First-principles data

hydroxylated m-ZrO$_{2}$($\bar{1}$11) surface (4.5 bridging OH/nm²), reaction [C5H13O2Si]* + HfCl4 → Cl* + [C5H13O2Si]HfCl3* at a full inhibitor layer of trimethoxy(propyl)silane (bound by Si(nPr)(OMe)3 + H* → SiC5H13O2* + CH4O; 2.3 per nm²), slab cell with a surface area of 1.33 nm² by r²SCAN+rVV10 (remark: not checked against measurements; from a constrained structure, not a true saddle; the constraint may raise the top) => transition-state energy (relative to the separated reactants) 0.69 eV, activation barrier (from the adsorbed state) 1.11 eV
amorphous SiO$_{2}$ with 4.1 OH/nm², reaction O-H* + HfCp(NMe2)3 → O-Hf(C5H5)(NMe2)2* + HNMe2 (HfCp(NMe2)3 = (cyclopentadienyl)tris(dimethylamido)hafnium) at a full inhibitor layer of trimethoxy(propyl)silane (bound by Si(nPr)(OMe)3 + H* → SiC5H13O2* + CH4O; 2.8 per nm²), less one molecule per cell,, slab cell with a surface area of 1.45 nm² by ωB97M-V//r²SCAN+rVV10 (remark: not checked against measurements; from a constrained structure, not a true saddle; one patch of a glass that a learned potential made; the slab has a lower form; the top may be a constrained point on the way into the layer) => transition-state energy (relative to the separated reactants) -0.17 eV, shift of the transition-state energy by the inhibitor (inhibited less uninhibited surface, each at its best site) 1.54 eV
a-Si$_{3}$N$_{4}$ with an areal density of 4.3 per nm² for NH$_{2}$ and 4.3 per nm² for NH, reaction hexyne → C6H10* (in which the surface's Si-N bond parts; hexyne = 3-hexyne), slab cell with a surface area of 1.16 nm² by r²SCAN+rVV10 (remark: this method missed its lab check on barriers; its edge-sharing tetrahedra may be unusually reactive; one patch of a glass that a learned potential made; the reference surface relaxed to a lower form; the slab has a lower form; the surface rearranged as it relaxed) => transition-state energy (relative to the separated reactants) 1.26 eV
amorphous HfO$_{2}$ with 6.7 OH/nm², reaction O-H* + Ru(EtCp)2 → O-Ru(EtCp)* + EtCpH (Ru(EtCp)2 = bis(ethylcyclopentadienyl)ruthenium) at a full inhibitor layer of acetic acid (bound by AcOH + OH* → C2H3O2* + H2O; 6.7 per nm²), less one molecule per cell,, slab cell with a surface area of 1.19 nm² by rev-vdW-DF2//r²SCAN+rVV10 (remark: not checked against measurements; a surface atom is drawn up, over an unknown barrier; an unconfirmed saddle; one patch of a glass that a learned potential made) => transition-state energy (relative to the separated reactants) 1.97 eV, activation barrier (from the adsorbed state) 2.57 eV, shift of the transition-state energy by the inhibitor (inhibited less uninhibited surface, each at its best site) 1.15 eV
amorphous Al2O3 with 7.2 OH per nm², reaction [C4H9O3P]H* + MoF6 → [C4H9O3P]MoF5* + HF at a full inhibitor layer of butylphosphonic acid (bound by BuPO3H2 + OH* → PC4H10O3* + H2O; 5.4 per nm²), 1.11 nm² cell by HSE06-D3(BJ)//r²SCAN+rVV10 (remark: not checked against measurements; one patch of a glass that a learned potential made; the reference layer relaxed to a lower form; the slab has a lower form) => transition-state energy (relative to the separated reactants) 1.40 eV, activation barrier (from the adsorbed state) 1.77 eV, reaction energy (from the separated reactants to the adsorbed products) 0.65 eV, reaction energy (from the separated reactants to the separated products) 0.51 eV
bare W(110), reaction HfCp(NMe2)3 → Hf(C5H5)(NMe2)2* + NMe2* (HfCp(NMe2)3 = (cyclopentadienyl)tris(dimethylamido)hafnium) at a full inhibitor layer of butylamine (bound by BuNH2 → C4H10N* + ½ H2; 6.1 per nm²), less one molecule per cell,, 1.48 nm² cell by rev-vdW-DF2//r²SCAN+rVV10 (remark: not checked against measurements; from a constrained structure, not a true saddle) => transition-state energy (relative to the separated reactants) 7.15 eV, activation barrier (from the adsorbed state) 7.78 eV, shift of the transition-state energy by the inhibitor (inhibited less uninhibited surface, each at its best site) 9.53 eV
bare ruthenium(0001), reaction [I]* + HfCp(NMe2)3 → NMe2* + [I]Hf(C5H5)(NMe2)2 (HfCp(NMe2)3 = (cyclopentadienyl)tris(dimethylamido)hafnium) at a full inhibitor layer of iodoethane (bound by EtI → C2H4* + I* + ½ H2; 2.5 per nm²), slab cell with a surface area of 1.57 nm² by optB88-vdW//r²SCAN+rVV10 (remark: not checked against measurements; from a constrained structure, not a true saddle) => transition-state energy (relative to the separated reactants) 1.37 eV, activation barrier (from the adsorbed state) 2.37 eV
Si$_{28}$B$_{6}$P$_{4}$O$_{75}$ model of BPSG with three B and two P for every 14 Si, reaction B-O + H2O → B-OH + H-O of one molecule with one B-O bond, single site chosen for a low-energy product: bond length 1.36 Å, B under attack bound to 3 O, departing O bound to 1 B and 1 Si with a bond angle of 149° by PBE0-D3(BJ) on r²SCAN+rVV10 geometries (remark: barely checked against measurements; the glass is a bond-switching model; probably about 0.2 eV too low, to judge by coupled cluster on molecules) => transition-state energy (relative to the free gas and the empty glass) 0.77 eV, activation barrier (from the molecule's lowest state beside the bond) 1.26 eV
Si$_{30}$B$_{8}$O$_{72}$ model of borosilicate glass with four B for every 15 Si, reaction B-O + HF → B-F + H-O of one molecule with one B-O bond, attack on B in one BO3 unit, breaking a representative 1.36 Å bond to the O that bridges 1 B and 1 Si at 125° by rev-vdW-DF2 on r²SCAN+rVV10 geometries (remark: barely checked against measurements; the glass is a bond-switching model; probably about 0.2 eV too low, to judge by coupled cluster on molecules; the attacked bond doesn't fully break) => transition-state energy (relative to the free gas and the empty glass) 0.71 eV, activation barrier (from the molecule's lowest state beside the bond) 1.10 eV
clean TiN(100), reaction Ru(C6H6)(chd) → Ru(chd)* + C6H6* (Ru(C6H6)(chd) = (benzene)(1,3-cyclohexadiene)ruthenium) at a full inhibitor layer of bis(dimethylamino)dimethylsilane (bound by SiMe2(NMe2)2 → SiC4H12N* + C2H6N*; 1.1 per nm²), less one molecule per cell,, slab cell with a surface area of 1.78 nm² by optB88-vdW//r²SCAN+rVV10 (remark: not checked against measurements; from a constrained structure, not a true saddle) => transition-state energy (relative to the separated reactants) -0.57 eV, activation barrier (from the adsorbed state) 0.48 eV, shift of the transition-state energy by the inhibitor (inhibited less uninhibited surface, each at its best site) 0.42 eV
amorphous SiO2 with one OH group to six Si (modelled as Si36O75H6), reaction Si-OH + H2 → Si-H + H2O of one molecule with one Si-OH bond, at one 1.62 Å bond picked for a low transition state, with the attacked Si bonded to 4 O, and the leaving O to 1 H and 1 Si at an angle of 118° to the bond by rev-vdW-DF2 on r²SCAN+rVV10 geometries (remark: barely checked against measurements; the glass is a bond-switching model; probably about 0.2 eV too low, to judge by coupled cluster on molecules) => transition-state energy (relative to the free gas and the empty glass) 2.10 eV, activation barrier (from the molecule's lowest state beside the bond) 2.04 eV
bare copper(111), reaction [CH3S]* + Ru(tmm)(CO)3 → [CH3S]Ru(tmm)(CO)2* + CO (Ru(tmm)(CO)3 = tricarbonyl(trimethylenemethane)ruthenium) at a full inhibitor layer of methanethiol (bound by MeSH → CH3S* + ½ H2; 6.1 per nm²), less one molecule per cell,, slab cell with a surface area of 1.48 nm² by r²SCAN+rVV10 (remark: not checked against measurements; an unconfirmed saddle) => transition-state energy (relative to the separated reactants) 0.83 eV, activation barrier (from the adsorbed state) 1.65 eV
amorphous Ta$_{2}$O$_{5}$ with 4.7 OH/nm², reaction Ru(tmm)(CO)3 → Ru(tmm)(CO)2* + CO (Ru(tmm)(CO)3 = tricarbonyl(trimethylenemethane)ruthenium) at a full inhibitor layer of butanethiol (bound by BuSH + OH* → C4H9S* + H2O; 3.1 per nm²), less one molecule per cell,, slab cell with a surface area of 1.27 nm² by HSE06-D3(BJ)//r²SCAN+rVV10 (remark: not checked against measurements; an unconfirmed saddle; one patch of a glass that a learned potential made; the slab has a lower form) => transition-state energy (relative to the separated reactants) 1.21 eV, activation barrier (from the adsorbed state) 2.30 eV, shift of the transition-state energy by the inhibitor (inhibited less uninhibited surface, each at its best site) 0.56 eV
amorphous SiCN:H with a hydrogen content of 39 at.% (simulation cell Si$_{36}$N$_{22}$C$_{28}$H$_{54}$), reaction Si-C + CH3OH → Si-OCH3 + H-C of one molecule with one Si-C bond, representative scissile bond of 1.89 Å, attacked Si center bearing 3 N and 1 C, departing C bearing 2 H and 2 Si, angled 107°, 110° and 115° from that bond by r²SCAN+rVV10 (remark: barely checked against measurements; the glass is a bond-switching model; probably about 0.2 eV too low, to judge by coupled cluster on molecules) => transition-state energy (relative to the free gas and the empty glass) 2.55 eV, activation barrier (from the molecule's lowest state beside the bond) 3.17 eV
clean Si(001)-2x1, one As in the nearest non-bonded like site of the top layer, reaction AsH3(g) → AsH2* + H* (dissociative adsorption) at the two atoms of one dimer (bare Si and bare Si), lateral cell area of 2.36 nm² by HSE06-D3(BJ)//r²SCAN+rVV10 (remark: r2SCAN+rVV10 missed its lab check on barriers; a lower path may exist) => transition-state energy (relative to the separated reactants) -0.51 eV, reverse barrier 2.14 eV
amorphous Na$_{2}$Si$_{2}$O$_{5}$ network, reaction Si-O + H2O → Si-OH + H-O of one molecule with one Si-O bond, at one 1.57 Å bond between the attacked Si (bonded to 4 O) and the leaving O (bonded to 1 Si and 3 Na, at 119°, 119° and 120° to the bond), selected for its low transition state by PBE0-D3(BJ) on r²SCAN+rVV10 geometries (remark: barely checked against measurements; a learned potential made the glass; other bonds change too; probably about 0.2 eV too low, to judge by coupled cluster on molecules; the search is unsure in glasses with a metal; the attacked bond doesn't fully break) => transition-state energy (relative to the free gas and the empty glass) 0.08 eV
organosilicate glass (SiCOH) with CH3/Si = 1 (Si$_{22}$C$_{22}$O$_{33}$H$_{66}$ model), reaction Si-CH3 + HF → Si-F + CH4 of one molecule with one Si-CH3 bond, scission of one 1.85 Å bond chosen for its low-energy product, with 3 O and 1 C around the attacked silicon and 3 H and 1 Si around the leaving carbon, whose other bonds lie 110°, 110° and 113° from it by r²SCAN on r²SCAN+rVV10 geometries (remark: barely checked against measurements; the glass is a bond-switching model; probably about 0.2 eV too low, to judge by coupled cluster on molecules) => transition-state energy (relative to the free gas and the empty glass) 1.64 eV, activation barrier (from the molecule's lowest state beside the bond) 1.86 eV